With r²SCAN+rVV10, we obtain for trigonal SnSb2I2 in #164 an energy of formation of -0.26 eV/atom. With r2SCAN, we obtain for orthorhombic Y3GaC in #62 a calculated band gap of 0.00 eV. Calculations on hexagonal dibismuth triselenide in #186 with r²SCAN+rVV10 yield a calculated least direct gap of 0.66 eV. In the lab, Bi2Se3 (tetradymite, R-3m) shows a band gap of 0.27 eV (298 K). Calculations on triclinic La4V3SiO16 in #1 with r²SCAN+U (remark: the magnetic order is undecided) yield a largest atomic moment of 0.40 μB, a magnetisation of 0.04 T and a lead of parallel spins over the best other order of 0.0 meV per magnetic atom.